Computed values

BiIn3Te2 [I4/mmm, tetragonal], (101)-oriented surface, outermost layer a half layer of Bi, subsurface In by r2SCAN+rVV10 => surface formation energy 0.54 J/m2